Task: estimate the PET-OMAD-S (machine-learned potential) result for monoclinic MgSr4AsP7 (Cm).
Answer: bulk modulus 48 GPa

Task: estimate the HISS+SOC result for tetragonal Sc3LuS4F4 (I4mm) (+1.5% isotropic strain within the (110) plane).
Answer: volume 14.3 Å³ per atom

Task: estimate the GGA-PBEsol result for trigonal MnScNaCl6 (P312).
Answer: bulk modulus 22 GPa

Task: estimate the HSE result for hexagonal WGeSi (P-62m) (remark: without LO-TO splitting).
Answer: highest zone-center phonon 401 cm⁻¹